WC gives rocksalt YSb (Fm-3m) an electronic DOS in a window of about ±0.2 eV centered on the Fermi energy of 0.146 states/eV per atom. DFT (PBEsol) gives the monoclinic RuCoSi2(100) surface (P21) (13.7 Å slab) an electronic DOS in a window of about ±0.2 eV centered on the Fermi energy of 0.518 states/eV per atom, a degree of spin polarisation around EF of -9.88 % and a maximum local spin moment of 0.575 Bohr magnetons.